DFT results

## reaction Ru(C2H5)Cp(CO)2* → Ru(C2H4)Cp(CO)2* + H* on Ru(10-15) precovered with 11.8 H per nm², surface cell area 1.69 nm²
optB88-vdW//rev-vdW-DF2 results
remark: the same calculation in rev-vdW-DF2 missed its lab check on clean surfaces' barriers; the barrier may be too high, as the path starts above the reactants' lowest state; it binds differently on the clean surface
energy of the transition state less that on the clean surface, both relative to the gas: 1.65 eV

## the reaction Ir(MeCp)(cod)* → Ir(cyclo[C(CH2)CHCHCHCH])(cod)* + H* on Ir(211) precovered with 7.7 O per nm², 1.82 nm² cell, cod: 1,5-cyclooctadiene
r2SCAN+rVV10//rev-vdW-DF2 results
remark: the same calculation in rev-vdW-DF2 missed its lab check on clean surfaces' barriers; it binds differently on the clean surface
energy of the transition state less that on the clean surface, both relative to the gas: 2.52 eV

## the reaction Rh(MeCp)(chd)* → Rh(cyclo[CH2CHCHCHCHCH])(MeCp)* + H* on Rh(111) precovered with 7.6 O per nm², 1.57 nm² cell, chd: 1,3-cyclohexadiene
r2SCAN+rVV10//rev-vdW-DF2 results
remark: the same calculation in rev-vdW-DF2 missed its lab check on clean surfaces' barriers; the layer has a lower arrangement that the search missed; the layer rearranges into a higher form than its reference, and a lower one may exist; the search may have missed a lower arrangement of the layer; the slab's lower magnetic state isn't used; it binds differently on the clean surface
energy of the transition state less that on the clean surface, both relative to the gas: 0.19 eV

## reaction MoH2Cp2* → MoHCp2* + H* on Mo(110) precovered with 4.6 NH per nm², surface cell area 1.75 nm²
rev-vdW-DF2 results
remark: this method missed its lab check on clean surfaces' barriers
energy of the transition state less that on the clean surface, both relative to the gas: 0.65 eV

## elementary step WCl6* → WCl5* + Cl* on the Si termination of tetragonal WSi2(112) at 4.8 nm⁻² I precoverage, surface cell area 1.24 nm²
optB88-vdW//rev-vdW-DF2 results
remark: the same calculation in rev-vdW-DF2 missed its lab check on clean surfaces' barriers; the saddle has no imaginary mode on a rigid slab; the layer rearranges into a higher form than its reference, and a lower one may exist; it binds differently on the clean surface
energy of the transition state less that on the clean surface, both relative to the gas: 2.03 eV

## reaction Ti(C6H6)2* → Ti(cyclo[CCHCHCHCHCH])(C6H6)* + H* on Si-terminated C54-TiSi2(111) precovered with 1.7 C6H6 per nm², surface cell area 1.82 nm²
RPBE//rev-vdW-DF2 results
remark: the barrier may be too low, as DFT didn't follow the whole path; it binds differently on the clean surface
energy of the transition state less that on the clean surface, both relative to the gas: 0.32 eV